Calculated properties

We ran optB88-vdW on Ga₃In₂Bi₅ (I-4m2) (+0.8% biaxial strain in the (100) plane) and found that its DOS near E_F (about ±0.2 eV) is 0.148 states/eV per atom.